DFT results

Task: estimate the HSE06 on r2SCAN geometries result for a Zn atom (bonded to 4 O; 2.46 Å from the defect) at an O vacancy holding one H (charge +1; as H on metal; the missing O was bonded to 4 Zn; nearest metals Zn at 1.9 Å, Zn at 1.9 Å, Zn at 2.0 Å, Zn at 2.5 Å and Zn at 3.5 Å) in amorphous In-Zn oxide (In:Zn = 1:2) (remark: such values missed their lab check; a learned potential made the glass).
Answer: quadrupole coupling C_Q of ⁶⁷Zn -18.9 MHz

Task: estimate the LAK on r2SCAN geometries result for a Zn atom (with a share of the trapped electrons; neighbours O at 1.92, 2.06 and 2.15 Å; nearest metal Zn at 2.45 Å; 2.76 Å from the defect) at interstitial H (charge -1; as a hydroxyl; nearest metals Zn at 2.5 Å, Zn at 2.6 Å, Zn at 2.7 Å, Zn at 2.8 Å and Zn at 2.9 Å) in amorphous Ga-Zn mixed oxide with a molar Ga-to-Zn ratio of 1:5 (remark: such values missed their lab check; a learned potential made the glass; metals trap two of the electrons, and in HSE06 such forms are almost never as stable as charge +1; includes a lasting rearrangement of the glass).
Answer: quadrupole coupling C_Q of ⁶⁷Zn -27.3 MHz and field-gradient asymmetry η 0.53

Q: What does r2SCAN give for a Zn atom (bonded to 4 O and 1 H; to 4 O without the defect; 1.74 Å from the defect) at an O vacancy holding two H (charge +2; as one H on metal and a hydroxyl; the missing O was bonded to 1 In, 1 Ga and 2 Zn; nearest metals Zn at 2.0 Å, Zn at 2.0 Å, In at 2.2 Å, Ga at 2.4 Å and Zn at 3.4 Å) in amorphous In-Ga-Zn-O (In:Ga:Zn = 1:1:2) (remark: such values missed their lab check; a learned potential made the glass)?
A: The quadrupole coupling C_Q of ⁶⁷Zn is 10.2 MHz and the field-gradient asymmetry η is 0.70.

Task: estimate the HSE06 on r2SCAN geometries result for a Zn atom (bonded to 4 O; 3.61 Å from the defect) (the lower in coupling of 2 such) at an O vacancy (charge 0; the missing O was bonded to 1 In and 3 Zn; nearest metals Zn at 1.9 Å, In at 2.2 Å, Zn at 2.3 Å, Zn at 2.3 Å and In at 3.3 Å) in amorphous In-Zn mixed oxide with a molar In-to-Zn ratio of 2:1 (remark: such values missed their lab check; a learned potential made the glass; includes a lasting rearrangement of the glass; the sign means little, as η is near 1).
Answer: quadrupole coupling C_Q of ⁶⁷Zn 10.4 MHz

Q: What does LAK on r2SCAN geometries give for a Zn atom (bonded to 4 O at 1.96 to 2.12 Å) in amorphous InGaZnO4 generated with a cooling rate of 3 K/ps (pristine structure from quench run 6) (remark: such values missed their lab check; a learned potential made the glass)?
A: The quadrupole coupling C_Q of ⁶⁷Zn is -20.1 MHz.

Task: estimate the r2SCAN with semicore states result for a Zn atom (bonded to 5 O at 2.01 to 2.19 Å) in amorphous In-Ga-Zn-O (In:Ga:Zn = 5:1:6) (pristine structure from quench run 5) (remark: such values missed their lab check; a learned potential made the glass).
Answer: quadrupole coupling C_Q of ⁶⁷Zn 7.1 MHz

Q: What does r2SCAN give for a Zn atom (bonded to 4 O; 3.76 Å from the defect) at interstitial H (charge -1; as H on metal; nearest metals Zn at 1.6 Å, Zn at 1.8 Å, Zn at 2.6 Å, Ga at 2.9 Å and Ga at 3.4 Å) in amorphous In-Ga-Zn-O (In:Ga:Zn = 1:3:6) (remark: such values missed their lab check; a learned potential made the glass; usually not the lowest form at this charge; includes a lasting rearrangement of the glass)?
A: The quadrupole coupling C_Q of ⁶⁷Zn is -22.7 MHz and the field-gradient asymmetry η is 0.82.

Task: estimate the HSE06 on r2SCAN geometries result for a Zn atom (neighbours O at 1.88, 1.92, 2.10 and 2.11 Å; nearest metal Zn at 2.76 Å; 2.46 Å from the defect) at interstitial H (charge +1; as a hydroxyl; nearest metals Zn at 2.4 Å, Zn at 2.5 Å, Zn at 2.6 Å, Ga at 2.9 Å and Zn at 3.2 Å) in amorphous In-Ga-Zn-O (In:Ga:Zn = 2:1:3) (remark: such values missed their lab check; a learned potential made the glass; includes a lasting rearrangement of the glass).
Answer: quadrupole coupling C_Q of ⁶⁷Zn -35.0 MHz and field-gradient asymmetry η 0.51

Task: estimate the HSE06 on r2SCAN geometries result for a Zn atom (bonded to 4 O; 3.99 Å from the defect) at an O vacancy holding one H (charge -1; as H on metal; the missing O was bonded to 1 In, 1 Ga and 1 Zn; nearest metals Ga at 1.6 Å, Zn at 1.7 Å, In at 2.5 Å, Zn at 3.2 Å and Ga at 3.2 Å) in amorphous In-Ga-Zn-O (In:Ga:Zn = 1:2:1) (remark: such values missed their lab check; a learned potential made the glass; metals trap two of the electrons, and in HSE06 such forms are almost never as stable as charge +1).
Answer: quadrupole coupling C_Q of ⁶⁷Zn -21.7 MHz

Task: estimate the r2SCAN result for a Zn atom (bonded to 3 O; to 4 O without the defect; 1.66 Å from the defect) at an O vacancy (charge 0; the missing O was bonded to 4 Zn; nearest metals Zn at 1.6 Å, Zn at 1.7 Å, Zn at 1.8 Å, Zn at 1.8 Å and Ga at 3.5 Å) in amorphous In-Ga-Zn-O (In:Ga:Zn = 1:1:4) (remark: such values missed their lab check; a learned potential made the glass; the sign means little, as η is near 1).
Answer: quadrupole coupling C_Q of ⁶⁷Zn 11.3 MHz and field-gradient asymmetry η 0.94

Task: estimate the HSE06 on r2SCAN geometries result for a Zn atom (bonded to 5 O; to 4 O without the defect; 3.75 Å from the defect) at interstitial H (charge -1; as H on metal; nearest metals Ga at 1.8 Å, Zn at 1.8 Å, Zn at 2.8 Å, In at 2.9 Å and Ga at 3.1 Å) in amorphous In-Ga-Zn-O (In:Ga:Zn = 1:3:2) (remark: such values missed their lab check; a learned potential made the glass; usually not the lowest form at this charge).
Answer: quadrupole coupling C_Q of ⁶⁷Zn 22.9 MHz

Q: What does HSE06 on r2SCAN geometries give for a Zn atom (bonded to 4 O; 3.97 Å from the defect) at interstitial H (charge +1; as a hydroxyl; nearest metals Zn at 2.4 Å, Zn at 2.5 Å, Zn at 2.7 Å, In at 2.8 Å and Zn at 3.0 Å) in amorphous In-Zn mixed oxide with a molar In-to-Zn ratio of 1:3 (remark: such values missed their lab check; a learned potential made the glass)?
A: The quadrupole coupling C_Q of ⁶⁷Zn is -22.3 MHz.